Simulation summary

Calculations on a 2D sheet of Sc2Ge2S5 (space group P-3m1, trigonal) (1 ML) with vdW-DF-cx yield an energy of formation of -1.3 eV/atom. Calculations on BaZrAl4Si4 (space group P2/m) with vdW-DF-C09 yield an energy of formation of -0.2 eV/atom.